crystal & symmetry & case & theory & remark & highest-frequency Γ mode without LO–TO splitting [1/cm] \\
\hline
CsLiMnTe$_{2}$ & No. 119 & -1.6% biaxial strain in the (001) plane & SevenNet-0 (machine-learned potential) & not the ground state; without LO-TO splitting & 262 \\
SrGaP & No. 129 & - & hybrid DFT (HSE06) & without LO-TO splitting & 396 \\
TiAu$_{2}$Cd & No. 225 & - & DFT-PBEsol & without LO-TO splitting & 168 \\
In$_{7}$AsSb$_{6}$ & No. 160 & - & DFT-PBEsol & without LO-TO splitting & 203 \\
La$_{2}$AlGa & No. 38 & - & hybrid DFT (HSE06) & without LO-TO splitting & 272 \\
PdNiGaAl & No. 99 & - & DFT-PBEsol & without LO-TO splitting & 321 \\
CdRhNiIn & No. 216 & - & hybrid DFT (HSE06) & without LO-TO splitting & 187 \\
Mg5ZnSe & P4/mmm & - & SevenNet-l3i5 (machine-learned potential) & without LO-TO splitting & 274 \\
PbSnSSe & No. 160 & +0.8% uniaxial strain along [1-100] & DFT (r2SCAN) & doubtful: the cells may differ in a second way, such as a distortion that only some of them made, so their differences needn't come from the stated change; without LO-TO splitting & 231 \\
BaY$_{2}$O$_{4}$ & No. 63 & on the lattice of BaLa2O4 & DFT (r2SCAN) & without LO-TO splitting & 477 \\
ZrVI6 & P-31m & - & PET-OMat-S+D3(BJ) (machine-learned potential) & not the ground state; without LO-TO splitting & 221 \\
CoPdPt$_{2}$N & No. 123 & on the lattice of CoPdNi2N & DFT (r2SCAN) & without LO-TO splitting & 709 \\
Cs$_{2}$Na$_{3}$LiF$_{6}$ & No. 5 & - & DFT (r2SCAN) & without LO-TO splitting & 414 \\
Al$_{2}$BAs$_{3}$ & No. 119 & +0.75% biaxial strain in the (001) plane & DFT-PBEsol & without LO-TO splitting & 575 \\
Al2AsSb & R3m & +1% uniaxial strain along [11-20] & DFT-PBEsol & without LO-TO splitting & 354 \\
ilmenite-type ZnSnO$_{3}$ & No. 148 & +3% biaxial strain in the (0001) plane, other dimensions held & DFT-PBEsol & without LO-TO splitting & 558 \\
NaLaVO$_{4}$ & No. 129 & -2.25% uniaxial strain along [001] & DFT (r2SCAN) & not the ground state; without LO-TO splitting & 971 \\
Nb$_{2}$W$_{5}$ & No. 166 & +1% biaxial strain in the (0001) plane, other dimensions held & DFT (r2SCAN) & without LO-TO splitting & 238 \\
Y2ScInN4 & Cmmm & -1% uniaxial strain along [010] & DFT (r2SCAN) & without LO-TO splitting & 635 \\
Sr$_{2}$PdO$_{4}$ & No. 65 & - & SevenNet-l3i5 (machine-learned potential) & without LO-TO splitting & 477 \\
WCrN & P4/nmm & - & hybrid DFT (HSE06) & without LO-TO splitting & 587 \\
Zr$_{6}$Ti$_{4}$AgAu & No. 139 & - & PET-MAD-S 1.6 (machine-learned potential) & without LO-TO splitting & 210 \\
TiGeO$_{4}$ & No. 119 & -1.2% biaxial strain in the (110) plane & hybrid DFT (HSE06) & without LO-TO splitting & 778 \\
Zn$_{5}$S$_{4}$Te & No. 160 & at 1.5 GPa & DFT-PBEsol & without LO-TO splitting & 346 \\